Calculated properties

According to r2SCAN ΔSCF, C on Al's site next to Ca on Al's site in α-Al2O3 (R-3c) (charge 0, atom: C with 3 O at 1.25 to 1.33 Å and 1 Ca at 2.99 Å, part of the defect) (remark: such values missed their lab check) has a C 1s BE shift due to initial-state effects, relative to the C-on-Al defect at q = +1 of -0.57 eV.
At the r2SCAN ΔSCF on r2SCAN+rVV10 geometries level, a C atom (bonded to H, 2 C and Hf; one of 5 alike) of intact adsorbed HfCp(NMe2)3 on bare Cu2O(111) (coverage 0.81 per nm²) (remark: not checked against measurements; another termination may be more stable; the surface is metastable, as it has a lower form; partly dissociated, with a bond stretched by over 18%) shows an initial-state part of the C 1s shift (relative to C bonded to H, 2 C and Hf in gaseous HfCp(NMe2)3) of 1.41 eV.
At the r2SCAN ΔSCF on r2SCAN+rVV10 geometries level, a C atom (bonded to 2 H, N and C; C-N 1.45 Å, C-C 1.53 Å) of intact adsorbed Hf(NEtMe)4 on bare TiN (100) substrate (coverage 0.56 per nm²) (remark: not checked against measurements) shows an initial-state part of the C 1s shift (relative to C bonded to 2 H, N and C in gaseous Hf(NEtMe)4, after adding the adsorbate-free surface's work function) of 0.14 eV.
At the r2SCAN ΔSCF on r2SCAN+rVV10 geometries level, a C atom (in CO2; bonded to 2 O, and to Si of the surface) of reacted CO2 (inserted into a surface Si-Si bond) on Si(100)-(2×1), with one NH2 and one H on each dimer, and every NH2 on the same side of the row (coverage 0.85 per nm²) (remark: not checked against measurements; other products may be lower) shows an initial-state C 1s chemical shift referenced to C bonded to 2 O atoms in the free CO₂ molecule of -1.89 eV.
According to PBEsol ΔSCF on HSE06 geometries, a C atom (bonded to 3 Si at 1.78 to 1.79 Å; 2.1 Å from the defect's centre; 3.5 Å into the 4H-SiC from the interface) at a Si vacancy (charge -3; spin moment 1 μB; 5.3 Å into the 4H-SiC from the interface) in a stack of 4H-SiC(11-20) with an overlayer of SiO₂ (remark: atoms' shifts narrowly missed their lab check; one small model of the interface) has an initial-state component of the C 1s CLS vs. the same atom in the defect-free cell of -2.65 eV and a final-state (screening) contribution to the C 1s binding energy shift relative to the same atom in the defect-free structure of -0.23 eV.
At the r2SCAN ΔSCF on r2SCAN+rVV10 geometries level, a C atom (in C7H12NOZr; bonded to H, 2 C and Zr; one of 5 alike) of the adsorbed product of the step O-Zr(C5H5)(NMe2)2* + H2O → O-Zr(C5H5)(NMe2)(OH)* + HNMe2 (earlier: ZrCp(NMe2)3 binds at O-H and loses NMe2 as HNMe2) on La₂O₃(0001) (hexagonal, hydroxylated, 10.0 OH/nm²) (coverage 0.83 per nm²) (remark: not checked against measurements; one of several forms of this termination; the surface is metastable, as it has a lower form; the product may have lower forms) shows an initial-state part of the C 1s shift (relative to C bonded to H, 2 C and Zr in gaseous ZrCp(NMe2)3) of -0.92 eV.